theta-Al2O3, complex of interstitial hydrogen and a substitutional magnesium impurity at the aluminum site, q = 0, point group C1 by HSE06 at r²SCAN's lattice → hydrogen–oxygen bond distance in the defect center 0.983 angstrom, d(H···O) from the defect H to the closest acceptor it faces 1.784 angstrom
zircon-type ZrSiO4, interstitial hydrogen, q = +1, point group C1 by PBEsol at r²SCAN's lattice → hydrogen–oxygen bond distance in the defect center 1.025 angstrom, d(H···O) from the defect H to the closest acceptor it faces 1.756 angstrom